When an In atom (with a share of the trapped electrons; neighbours O at 2.13, 2.19, 2.21, 2.28 and 2.41 Å; nearest metal Ga at 2.63 Å; 1.92 Å from the defect) at an O vacancy (charge 0; the missing O was bonded to 1 In and 2 Ga; nearest metals Ga at 1.5 Å, In at 1.9 Å, Ga at 2.2 Å, Ga at 3.4 Å and Ga at 3.5 Å) in a-InGaZnO (In:Ga:Zn = 3:2:1) is calculated with r²SCAN (remark: such values missed their lab check, which had only other elements; a learned potential made the glass), the nuclear quadrupole interaction constant C_Q(¹¹⁵In) is -224 MHz and the electric field gradient asymmetry parameter is 0.62.

When vacancy-mediated iron diffusion in Mo2C [Pbcn] (on the Mo site, paired with a V_Mo, axes a < c < b, rich limits from the pure elements or spontaneous vacancy formation, competing phases ignored) is calculated with RPBE on r²SCAN geometries (remark: the same calculation in r2SCAN missed its lab check; diffusion in real samples may be far faster), the diffusion activation energy at the equilibrium vacancy concentration under Mo-rich conditions is 4.86 eV and the diffusion activation energy at the equilibrium vacancy concentration under C-rich conditions is 4.58 eV.

We ran r²SCAN on r²SCAN+rVV10 geometries on a surface O atom (bonded to 2 Zn, and to Mo of the adsorbate; level with the adsorbate-free surface's top heavy atom) beside intact adsorbed MoF6 on bare wurtzite ZnO(10-10) surface (adsorption density 0.75 nm⁻²) (remark: at best metastable, as a reacted form is lower; a bond of the surface opens) and found that its ground-state Bader charge of O is -1.04 e.

When the band of the Hf-Cl stretch of Cl bonded to Hf (one mode per cell) at the reacting site before the step O-HfCl2(OH)* + H2O → O-HfCl(OH)2* + HCl (earlier: HfCl4 binds at O-H and loses Cl as HCl, then H2O replaces the grafted group's Cl with OH, releasing HCl) on low-cristobalite SiO2(101) (single-silanol coverage: 4.9 nm⁻²) (slab model with a cell area of 1.6 nm²) is calculated with rev-vdW-DF2 (remark: not checked against measurements; less sure, as it couples to atoms that were held), the out-of-plane IR intensity per cell is 37 km/mol.

When one impact of a neutral 50 eV Ar atom on pristine (100)-oriented Si0.5Ge0.5 surface with p(2×2)-ordered asymmetric dimers (incidence at 75° to the normal, projectile path 1.37 Å from Ge 1.4 Å under the surface top and 1.78 Å from Si 0.9 Å under the surface top, 0 K slab, depths from the highest atom of the host, negative above it) is calculated with r²SCAN molecular dynamics (remark: one trajectory, not a mean), the projectile kinetic energy Ek at time 201.9 fs is 47.60 eV.

When Cl on C's site next to vanadium (V, which isn't a vacancy) on Si's site in 4H-SiC [P63mc] (4H polytype, charge +3, spin 1/2, on the quasi-cubic site of C and the quasi-cubic site of Si, about Cs symmetry) is calculated with HSE06, the total carbon spin population is -0.01 electrons, the total chlorine spin population is 0.00 electrons, the total silicon spin population is 0.03 electrons and the total vanadium spin population is 0.97 electrons.

When Be-substituted polar orthorhombic HfO2 with Be on 3.12% of cation sites and 1.56% of the O sites vacant to compensate it ((001) film, +2% biaxial strain, one Hf31BeO63 SQS, lowest-barrier unconstrained switching path found, 32 f.u.) is calculated with r²SCAN (remark: not checked against measurements; the path passes a structure below both polar states), the polarization reversal barrier is 15.6 meV per formula unit.

When the aqueous oxidation of the Ge-Si bond of Ge(OH)2-Si on an edge of a ten-atom cage cut from silicon and capped with H, as on a (100) face, with Si elsewhere (a cluster model of SiGe) by H2O2 (explicit solvation by 3 extra waters, 1 molar etchant, oxidation in more than one elementary step) is calculated with ωB97M-V/C-PCM//B3LYP-D4 (remark: this method missed its lab check; the change with temperature is unreliable; ωB97M-V's barriers for Ge and SiGe are far above those from measured etch rates), the log10 k (Eyring, per bond, k in s⁻¹, 80 °C, 1 M etchant) is -0.7.

When the gas-phase adduct of Ta(NH2)3I2 with NH3 preceding protonolysis to Ta(NH2)4I and HI (multiplicity = 1) is calculated with r²SCAN-D4//ωB97X-D3(BJ) (remark: not checked against measurements), the ΔH_298 with respect to the isolated reactants is -86.9 kJ mol⁻¹.

We ran r²SCAN-D4/SMD//B3LYP-D4 with 12 explicit outer waters on the conversion of [Pd(C2H8N2)(H2O)2]²⁺ to [Pd(C2H8N2)2]²⁺ in water with uptake of one C2H8N2 and loss of 2 H2O (ligand, in any protonation state: ethylenediamine) (remark: the same calculation in ωB97M-V/SMD missed its lab check; the method's mean absolute error on like measurements is 2.9 log units; a structure keeps a stray imaginary mode) and found that its log₁₀ K_bind (25 °C) is 17.9.

We ran r²SCAN on a substitutional hafnium impurity at the aluminum site next to a substitutional hafnium impurity at the aluminum site in AlN (lowest-energy configuration for each charge state) (remark: the spin is unsure; not checked against measurements) and found that its minimum principal component of the elastic dipole tensor for q = 0 (positive = expansive) is 15.9 eV, its intermediate eigenvalue of the elastic dipole tensor in charge state 0 (positive for lattice expansion) is 23.6 eV and its maximum eigenvalue of the elastic dipole tensor Pij for q = 0 (positive = expansive) is 31.3 eV.

We ran r²SCAN on an oxygen vacancy defect next to a substitutional yttrium impurity at the aluminum site in sapphire (Al2O3) (lowest-energy configuration for each charge state) (remark: not checked against measurements) and found that its relaxation volume for q = +1, EF at the VBM is 9.6 Å³ and its relaxation volume ΔV_rel of the +1 charge state, Fermi energy at the conduction band edge is 17.6 Å³.

When a single W adatom on Ge(100)-(2×1), with one H on each dimer atom (including any reaction with the surface) is calculated with PBEsol (remark: the same calculation in r2SCAN+rVV10 missed its lab check; an atom lies within the surface; it reacts with the surface, and a lower structure may well be missing), the binding energy relative to the free atom (positive = bound) is 6.43 eV.

We ran RPBE//rev-vdW-DF2 on AlH3(N(CH3)3)(a) → AlH2(N(CH3)3)(a) + H(a) over Ir (111) at a Cl precoverage of 6.8 per nm² (periodic surface cell of 1.03 square nanometres) (remark: the saddle has no imaginary mode on a rigid slab) and found that its ETS relative to the gas-phase reactant is -3.18 eV.

We ran LAK on r²SCAN geometries on an O atom (bonded to 3 In; 3.96 Å from the defect) at interstitial H (charge -1; as H on metal; nearest metals In at 1.9 Å, In at 2.0 Å, Zn at 2.7 Å, Ga at 2.9 Å and In at 3.4 Å) in a-InGaZnO (In:Ga:Zn = 3:1:1) (remark: such values missed their lab check; a learned potential made the glass; usually not the lowest form at this charge) and found that its nuclear quadrupole coupling constant C_Q of ¹⁷O is 5.05 MHz.

We ran ωB97M-V//ωB97X-D3(BJ) on gaseous W(O)Et4 (name: tetraethyloxotungsten) and found that its ΔE_relax (cation, neutral geometry → rearranged cation geometry) is -1.81 eV and its ΔE for anion relaxation from the neutral equilibrium structure is -1.12 eV.

We ran r²SCAN+rVV10//rev-vdW-DF2 on CHCCHCCF2* → CCCHCCF2* + H* on Al/Cu-terminated θ-CuAl2(101) (remark: not checked against measurements) and found that its reaction energy relative to isolated adsorbed species, without coadsorbate interactions is 0.09 eV.

We ran rev-vdW-DF2 with HSE06 band edges on interstitial Cu in GaAl3P4 [P-43m] (an ordered alloy, with the pure elements as reservoirs) (remark: a lower state may be missing; not checked against measurements) and found that its defect formation energy at mid-gap is 1.17 eV and its ground-state defect charge for EF − EV = Eg/2 is 1 e.

We ran HSE06 on interstitial O near the interfaces of the Si(001)/SiO2/Hf0.5Zr0.5O2 stack (2.8 Å into the amorphous Hf0.5Zr0.5O2 from interface 2, the first interface of SiO2 with Hf0.5Zr0.5O2, bonded to 2 Hf + 1 Zr at charge -2) (remark: one site in one model; shallow levels aren't counted; the defect moves or rebonds away from this site) and found that its stable charge state throughout the Si band gap is -2 e.

We ran ωB97M-V//ωB97X-D3(BJ) on the gas-phase oxidative addition IrH(PF3)3 + CH4 → IrH2(CH3)(PF3)3 (remark: this method missed its lab check on transition metals' reaction enthalpies) and found that its ΔHr(T = 298 K) is -34.2 kJ mol⁻¹, its reaction Gibbs free energy (T = 100 °C, p = 1 bar) is 20.2 kJ mol⁻¹, its reaction Gibbs free energy (T = 200 °C, p = 1 bar) is 34.9 kJ mol⁻¹, its reaction Gibbs free energy (T = 300 °C, p = 1 bar) is 49.4 kJ mol⁻¹ and its reaction Gibbs free energy (T = 400 °C, p = 1 bar) is 63.7 kJ mol⁻¹.

We ran HSE06 on r²SCAN geometries on a Ga atom (bonded to 4 O; 3.34 Å from the defect) at an O vacancy holding one H (charge +1; as H on metal; the missing O was bonded to 1 In and 2 Ga; nearest metals Ga at 1.7 Å, Ga at 1.8 Å, In at 2.6 Å, Ga at 3.3 Å and In at 3.7 Å) in non-crystalline In-Ga oxide of metal composition In:Ga = 1:5 (remark: such values missed their lab check; a learned potential made the glass) and found that its nuclear quadrupole coupling constant C_Q of ⁷¹Ga is -16.0 MHz.

When a substitutional scandium impurity at the titanium site in anatase TiO2 [I4_1/amd] (charge 0, spin 1/2, about C2v symmetry, nucleus: O with 3 Ti at 1.92 to 2.00 Å, 2.69 Å from the atom with the most spin, mean of 4 alike) is calculated with HSE06 (remark: a lower, rearranged state exists), the principal component of A(¹⁷O) with the smallest absolute value is -2.54 MHz, the ¹⁷O principal hyperfine coupling constant (middle by magnitude) is -2.68 MHz, the ¹⁷O A-tensor eigenvalue of largest magnitude is -22.9 MHz and the core contribution to the ¹⁷O Fermi contact term is 5.60 MHz.

When a substitutional scandium impurity at the hafnium site next to a substitutional scandium impurity at the hafnium site in HfZrO4 [Pc] (polar orthorhombic phase, Hf and Zr in alternate (001) planes, charge 0, atom: Sc with 7 O at 2.10 to 2.37 Å, part of the defect) is calculated with r²SCAN ΔSCF (remark: such values missed their lab check, which had only other elements), the Sc 2p core-level shift with respect to Sc_Hf in the -1 charge state is 0.21 eV, the initial-state term of ΔEB(Sc 2p) (reference: Sc on the Hf site, defect charge -1) is 0.21 eV and the Sc 2p XPS shift due to final-state effects (referenced to scandium substituting for hafnium in the -1 charge state) is 0.00 eV.

We ran optB88-vdW//rev-vdW-DF2 on the reaction AlH3(N(CH3)3)* → AlH3* + N(CH3)3* on Al/Sc-terminated Al3Sc(111) precovered with 2.5 acac per nm² (2.03 nm² cell, acac: acetylacetonate) (remark: the same calculation in rev-vdW-DF2 missed its lab check on clean surfaces' barriers; the barrier may be too high, as the path starts above the reactants' lowest state) and found that its ETS relative to the gas-phase reactant is 0.40 eV.

We ran r²SCAN+rVV10 on an N atom (bonded to 2 C and Si) of intact adsorbed SiMe2(NMe2)2 on bare Al(111) (coverage 0.91 per nm²) and found that its bond length d(N-C) is 1.45 Å, its bond length d(N-Si) is 1.72 Å and its height z (z = 0 at the top heavy atom of the adsorbate-free surface) is 5.6 Å.

When a free-standing 1.18 nm thick (001) film of W2N [I41/amd] (18 atomic layers, both faces W-terminated and cut 0.14 Å above the next N layer) is calculated with RPBE on rescaled r²SCAN geometries, the electronic density of states at the Fermi energy, N(EF) is 0.626 states/(eV atom).

When Ru [Fm-3m] (in compression along [110], other stresses relaxed) is calculated with PBEsol (remark: the structure may change to another form before the highest stress; past the first instability in r2SCAN), the σ_true (compression positive) at compressive strain ε = 16% is 121.6 GPa, the σ_true (compression positive) at compressive strain ε = 18% is 131.7 GPa, the σ_true (compression positive) at compressive strain ε = 20% is 155.9 GPa, the σ_true (compression positive) at compressive strain ε = 22% is 187.0 GPa, the σ_true (compression positive) at compressive strain ε = 24% is 225.3 GPa and the σ_true (compression positive) at compressive strain ε = 26% is 271.7 GPa.

We ran r²SCAN+rVV10//rev-vdW-DF2 on the reaction Ni(CH3N(CH2)CH2CH(CH3)O)(dmap)* → Ni(dmap)* + CH3N(CH2)CH2CH(CH3)O* on Ni(111) (dmap: 1-dimethylamino-2-propoxide) (remark: this method puts whole depositions too far uphill; its magnetic state may differ from rev-vdW-DF2's) and found that its reaction energy relative to isolated adsorbed species, without coadsorbate interactions is -0.04 eV.

We ran RPBE//rev-vdW-DF2 on SiH2I adsorbed on Si-terminated tetragonal MoSi2(112) precovered with 1.8 C6H6 per nm² (1.65 nm² cell) (remark: the same calculation in rev-vdW-DF2 missed its lab check on clean surfaces) and found that its formation energy relative to SiH4(g), HI(g) and H2(g) is -0.77 eV.

We ran PW6B95-D3(BJ)//ωB97X-D3(BJ) on the product complex of the gas-phase ligand exchange MoOF4 + Al(N(CH3)2)3 → MoO(N(CH3)2)F3 + Al(N(CH3)2)2F (singlet) (remark: not checked against measurements) and found that its ΔH_298 with respect to the isolated reactants is -217.2 kJ mol⁻¹.

We ran HSE06 on r²SCAN geometries on a Zn atom (bonded to 4 O; 2.15 Å from the defect) at an O vacancy holding two H (charge 0; as two H on metals; the missing O was bonded to 2 Ga and 1 Zn; nearest metals Ga at 1.6 Å, Ga at 2.1 Å, Zn at 2.1 Å, Ga at 3.2 Å and In at 3.5 Å) in a-InGaZnO (In:Ga:Zn = 10:1:1) (remark: such values missed their lab check; a learned potential made the glass; includes a lasting rearrangement of the glass) and found that its ⁶⁷Zn NQCC (C_Q) is 23.6 MHz.

When polar orthorhombic (Pca21) Hf0.5Zr0.5O2 with La on 6.25% of the cation sites and Ta on 6.25% of the cation sites ((001) film at +2% biaxial strain, one quasi-random Hf14Zr14La2Ta2O64 cell, uniform polarization reversal through the tetragonal structure) is calculated with PBEsol (remark: not checked against measurements), the total energy change on polarization reversal with the dopant configuration frozen is -6.6 meV per formula unit and the spontaneous polarization Ps (half the switched charge along c) is 43.2 μC/cm2.